DFT results

process CHCl(g) + e⁻ → CCl(g) + H⁺(g) + 2e⁻ by r2SCAN-D4//ωB97X-D3(BJ) (remark: a ground state's spin is unsure) → reaction threshold energy from thermochemistry at 0 K 16.96 eV
wurtzite-type AlN with zinc substituted on 8.33% and silicon on 8.33% of the cation sites, (0001) layer biaxially strained by +1%, one quasi-random Al40Zn4Si4N48 structure, one polar domain by r2SCAN (remark: the same calculation in r2SCAN+rVV10 missed its lab check) → substrate-clamped piezoelectric constant d33,f in the out-of-plane direction 4.35 pm/V
CH3-functionalized a-SiO2 with 4.1 Si-CH3 sites per nm², Cl atom (in BCl2; bonded to B; one of 2 alike) of reacted BCl3 (split into CH3BCl2 (with CH3 from the slab, with no bond to the surface) and Cl (on Si)), surface coverage 0.69 nm⁻² by r2SCAN+rVV10 (remark: one small patch, and a learned potential made the glass; other products may be lower) → bonded Cl–B distance 1.75 Å, vertical offset Δz from the highest non-H atom of the pre-adsorption surface 2.3 Å
gaseous RuH2F, name: fluorodihydridoruthenium by binary-encounter-Bethe (BEB) theory on Hartree-Fock orbitals with an ωB97M-V threshold (remark: not checked against measurements; Hartree-Fock's electronic state may differ from DFT's; a species has a lower, rearranged form) → total EI cross section (10 eV) 0.0657 Å², total EI cross section (12 eV) 0.314 Å², total EI cross section (15 eV) 1.01 Å², total EI cross section (20 eV) 2.53 Å², total EI cross section (30 eV) 4.70 Å², total EI cross section (50 eV) 6.48 Å²
gaseous GeH3Et, name: ethylgermane by ωB97M-V without VV10//ωB97X-D3(BJ) (remark: not checked against measurements) → static isotropic electronic polarizability α_iso 8.84 Å³
otherwise Cl-covered Si(001)-2×1, reaction H* + H* → H2(g) (recombinative desorption) at the two atoms of one dimer (Si-H and Si-H), 2.36 nm² cell by RPBE//r2SCAN+rVV10 (remark: r2SCAN+rVV10 missed its lab check on barriers) → E_act 2.52 eV, Eb,rev referenced to the adsorbed products 0.62 eV
BaF2 (Fm-3m), cleavage on the (211) plane, fluorite-type structure, cut between atomic planes 1.26 Å apart, with Ba and F outermost on both sides by r2SCAN → cohesive stress at a rigid separation of 1.05 Å 8.34 GPa, cohesive stress at a rigid separation of 1.4 Å 6.82 GPa, cohesive stress at a rigid separation of 1.9 Å 4.73 GPa, cohesive stress at a rigid separation of 2.6 Å 2.65 GPa, cohesive stress at a rigid separation of 3.6 Å 1.16 GPa
the transition state in the aqueous cleavage of the Ga-N bond of [Ga(OH)3-NH2]⁻ (a cluster model of GaN in an alkali) by water, 3 further explicit waters, in pure water, hydrolysis; at this point: Ga-N breaks by B3LYP-D4/C-PCM → distance between the central Ga and the leaving N 2.925 Å, imaginary frequency magnitude 93 cm^-1
atomic Cl on the Cu(110) surface, 1.8 Cl atoms/nm², most stable site by rev-vdW-DF2 → maximum relaxation distance of any host atom 0.14 Å, E_strain(host) 0.07 eV
dissociation of adsorbed CH3OH into CH3O* and H* on Si-terminated CoSi2(111) by rev-vdW-DF2 → O-H bond length in the transition state (breaking bond) 1.29 Å, magnitude of the imaginary vibrational wavenumber at the saddle point, slab kept rigid 1174 cm^-1, Bader charge on the adsorbate in the transition state (net) -0.42 e, ZPE(TS) − ZPE(reactant state) -0.19 eV
the gas-phase dissociative ionization e⁻ + P(NCO)3 → P(NCO)2⁺ + NCO + 2 e⁻ by r2SCAN-D4//ωB97X-D3(BJ) (remark: not checked against measurements) → reaction threshold energy from thermochemistry at 0 K 11.35 eV
Li2Sr3 (P42/mnm), after r2SCAN structural relaxation by HSE06 + Boltzmann transport with a constant relaxation time (remark: the same calculation in r2SCAN missed its lab check on Hall coefficients for a constant mean free path; the structure isn't fully relaxed; the mean Hall coefficient's sign depends on the scattering that is assumed) → ordinary RH (B ∥ a, B → 0, 295 K) 4.66 ×10⁻¹⁰ m³/C, low-field ordinary Hall coeff. (295 K, B ∥ c, n-type negative) -9.49 ×10⁻¹⁰ m³/C, direction-averaged initial slope dρ_H/dB of the ordinary Hall resistivity at 295 K (negative if electron-like) -0.058 ×10⁻¹⁰ m³/C
Ru(CH3C(CH)CHC(CH2)CH3)(EtCp) adsorbed on Ru(0001) by RPBE//rev-vdW-DF2 (remark: the same calculation in rev-vdW-DF2 missed its lab check; some starts fell apart, so it may be short-lived) → formation energy relative to Ru(s), CH4(g) and H2(g) 15.25 eV
amorphous multicomponent oxide with In, Ga and Zn cations in a mole ratio of 2:1:1, Ga atom (bonded to 5 O; to 4 O without the defect; 3.75 Å from the defect) at an O vacancy (charge +2; the missing O was bonded to 2 In and 1 Ga; nearest metals In at 2.2 Å, Ga at 2.9 Å, Zn at 3.2 Å, In at 3.4 Å and Ga at 3.8 Å) by r2SCAN (remark: not checked against measurements; a learned potential made the glass; without the cell's charged background, about 0.2 eV higher per unit of positive charge; with the core hole its sign may differ) → Ga 1s XPS binding energy shift (initial-state approximation) referenced to the mean of all Ga sites in the defect-free film -0.11 eV, initial-state chemical shift of the Ga 1s XPS binding energy from the same atom's defect-free value 0.01 eV
clean α-Al2O3(0001), reaction Al(CF3COO)3* + 3 H* (on O) → Al vacancy holding 3 H + Al(CF3COO)3(g) at a top Al atom (originally bonded to 3 O), surface area of 1.37 nm² per cell by RPBE//r2SCAN+rVV10 (remark: not checked against measurements; a state may be metastable) → energy change on desorption of the etch product 3.53 eV
aqueous-phase conversion of [Mo(H2O)6]³⁺ to [MoF(H2O)5]²⁺ by coordination of F⁻ and loss of H2O by r2SCAN-D4/SMD//B3LYP-D4 with no outer waters (remark: the same calculation in ωB97M-V/SMD missed its lab check; the method's mean absolute error on like measurements is 8.8 log units) → log10 of the complex formation constant at 25 °C 23.6
Co (0001), bare, reaction [C6H17N2Si]* + CoCp2 → C5H5* + [C6H17N2Si]Co(C5H5)* (CoCp2 = bis(cyclopentadienyl)cobalt) at a full inhibitor layer of bis(dimethylamino)dimethylsilane (bound by SiMe2(NMe2)2 → SiC6H17N2* + ½ H2; 0.7 per nm²), A = 1.47 nm² per cell by r2SCAN+rVV10 → dTS(Co–N), reacting atoms 3.77 Å, shortest reacting Co–C bond distance in the transition-state structure, of 6 2.04 Å, maximum reacting Co-C separation at the transition state among 6 3.19 Å
gaseous SnMe, name: methyltin by B2GP-PLYP-D3(BJ)//ωB97X-D3(BJ) (remark: not checked against measurements) → ionization energy without geometry relaxation 6.74 eV, adiabatic IP 6.72 eV, VEA 0.79 eV, electron affinity (adiabatic) 0.84 eV, E(neutral) − E(anion) at the anion's equilibrium geometry 0.86 eV
the reaction Al(CH3)3* → Al(CH3)2* + CH3* on Al-terminated θ-CuAl2(001) by rev-vdW-DF2 (remark: this method missed its lab check) → activation energy from the adsorbed reactant 0.16 eV, ETS relative to the gas-phase reactant -0.82 eV
gas-phase reaction Lu(NEt2)3 → Lu(NHEt)(NEt2)2 + C2H4 by PBE0-D3(BJ) (remark: not checked against measurements) → enthalpy of reaction at 298 K 97.7 kJ/mol, ΔS(298 K, 1 bar) for the reaction 180 J/(mol K)
α-Si3N4 (P31c), platinum interstitial defect by r2SCAN → net atomic charge of Pt from Bader analysis, defect charge state +2 0.53 e, net atomic charge of Pt from Bader analysis, defect charge state +1 0.26 e, net atomic charge of Pt from Bader analysis, defect charge state 0 -0.16 e, net atomic charge of Pt from Bader analysis, defect charge state -1 -0.68 e, net atomic charge of Pt from Bader analysis, defect charge state -2 -1.32 e, net atomic charge of Pt from Bader analysis, defect charge state -4 -1.58 e
dissociation step *BHOH → *BH + *OH on the (321) facet of Mo by harmonic transition-state theory on r2SCAN+rVV10//rev-vdW-DF2 (remark: the same calculation in rev-vdW-DF2 missed its lab check on barriers) → lg(k_fwd/s⁻¹) at 200 °C 8.8, lg(k_fwd/s⁻¹) at 300 °C 9.5, lg(k_fwd/s⁻¹) at 400 °C 10.0, log10 of the backward rate constant in site⁻¹ s⁻¹ at 300 °C and unit coverages 2.9
reaction CHF2OCH3(g) + e⁻ → CH3OCHF(g) + F⁻(g), parent molecule: difluoromethyl methyl ether by r2SCAN-D4//ωB97X-D3(BJ) (remark: not checked against measurements) → reaction threshold energy from thermochemistry at 0 K 1.88 eV
wurtzite MgO with 4 Be for Mg in 16 formula units, most stable configuration found, fully relaxed cell by HSE06 on r2SCAN+rVV10 geometries (remark: not checked against measurements; the wurtzite cell's phonons weren't tested) → energy relative to the rock-salt phase -31.0 meV per formula unit
Si-terminated PtSi(011) with one Si atom in the surface plane replaced by S, cell edges b₀ < a₀ < c₀ by RPBE on rescaled rev-vdW-DF2 geometries (remark: the same calculation in rev-vdW-DF2 missed its lab check on pure metals; metastable, as the impurity lies lower away from the site) → incorporation energy of S in place of Si (vs. gaseous H2S less H2 for S, crystalline Si for the removed atom) 0.57 eV, impurity segregation energy, E(this site) − E(same site type 5.1 Å deep) -1.72 eV
elementary step O2* → 2O* on Ir(111) in the presence of 2.9 PF3* per nm², in-plane cell area 1.03 nm² by harmonic transition-state theory on optB88-vdW//rev-vdW-DF2 (remark: the same calculation in rev-vdW-DF2 missed its lab check on clean surfaces' barriers) → lg(k_fwd/s⁻¹) at 200 °C 12.1, lg(k_fwd/s⁻¹) at 300 °C 12.3, lg(k_fwd/s⁻¹) at 400 °C 12.4, log10 of the backward rate constant in site⁻¹ s⁻¹ at 300 °C and unit coverages -7.1
(0001) surface of GaN, three quarters of its topmost gallium atoms capped by OH and the remainder by H2O, after exchanging 8.6 OH per square nanometer for chlorine, surface area of 1.05 nm² per cell by r2SCAN+rVV10 (remark: a rebuilt layer, which a real surface needn't reach; the polar slab has an unscreened field; the starting surface has a lower form) → shift of the vacuum level from the unmodified surface, relative to the potential deep in the slab 1.14 eV
amorphous multicomponent oxide with In, Ga and Zn cations in a mole ratio of 1:2:1, Ga atom (bonded to 4 O; 3.19 Å from the defect) at an O vacancy (charge 0; the missing O was bonded to 1 In, 2 Ga and 1 Zn; nearest metals Ga at 1.6 Å, In at 1.6 Å, Zn at 1.9 Å, Ga at 3.2 Å and Ga at 3.2 Å) by r2SCAN (remark: such values missed their lab check; a learned potential made the glass; includes a lasting rearrangement of the glass) → gallium-71 quadrupolar coupling C_Q 20.0 MHz, asymmetry parameter of the nuclear quadrupole interaction 0.32
F_i in a-In-Ga-Zn-O (In:Ga:Zn = 3:2:1), fluoride site at q = -1, bond lengths F–Ga 1.91 Å and F–In 2.49 Å, EF at the CBM, referenced to ½F2 by HSE06 (remark: a learned potential made the glass; not checked against measurements; one site in one model) → formation energy of the defect in the -1 charge state -3.32 eV
isolated neutral B–Cr atom pair, interaction energy as a fraction of the bare internuclear repulsion, lowest state identified by scalar-relativistic r2SCAN (remark: not checked against measurements) → screening function at r = 1.4 Å 0.000908, screening function at r = 1.5 Å 8.52e-05, screening function at r = 1.6 Å -0.000491
gas-phase ion-pair formation e⁻ + BBr3(thf) → BBr3⁻ + THF⁺ + e⁻, thf: tetrahydrofuran by r2SCAN-D4//ωB97X-D3(BJ) (remark: not checked against measurements) → reaction threshold energy from thermochemistry at 0 K 8.64 eV
free-standing (010) slab of polar orthorhombic (Pca21) ZrO2 with 6 cation layers, polar axis along c, 1 NH3 adsorbed on each surface per 27 Å² cell by LDA on r2SCAN+rVV10 geometries (remark: not checked against measurements) → γ_surf (mean of both faces, relative to the crystal and free NH3 at 0 K) 0.9 J m-2, energy with respect to the bulk monoclinic (P21/c) phase and isolated NH3 at 0 K 280.6 meV per cation, E(parent bulk) − E(monoclinic P21/c bulk) 40.1 meV per cation, E_ads per NH3 on the clean slab (negative if exothermic) -1.786 eV